Formula & Symmetry & System & Method & Remark & ²⁷Al Fermi contact coupling A$_{iso}$ [MHz] & Axial hyperfine coupling constant b of ²⁷Al with A∥ = a + 2b [MHz] \\
\hline
alpha-aluminum oxide & R$\bar{3}$c & Fe in an interstitial position (Fe$_{\mathrm{i}}$), charge 0, spin 1, about S6 symmetry, nucleus: Al with 6 O at 1.85 to 1.98 Å, 2.79 Å from the atom with the most spin, mean of 6 alike & DD-PBE0 on HSE06 geometries & the isotropic part lacks core polarization & -1.09 & 0.87 \\